First-principles data

an adatom of W on free-standing monolayer 2H-MoTe2 by HSE06 (remark: the same atoms are lower as another defect; such sites, shapes and spins missed their lab check) → vertical height of W above the outermost atomic layer of the monolayer, charge state 0 1.70 Å, net Bader charge of W in the 0 charge state 0.28 e, minimum W–Te distance for defect charge -1 2.70 Å, vertical height of W above the outermost atomic layer of the monolayer, charge state -1 1.61 Å, net Bader charge of W in the -1 charge state 0.25 e